1. HfZrAs2S2 [C2]: DFT-r2SCAN density of electronic states g(E) within roughly 0.4 eV on either side of the Fermi level 0.162 states/eV per atom
2. MgZrNb2O8 [P2], neutral Nb vacancy (site 2 of 2), 48-atom cell: DFT-PBEsol total magnetic moment per cell 5 μB, maximum local spin moment 1.125 μB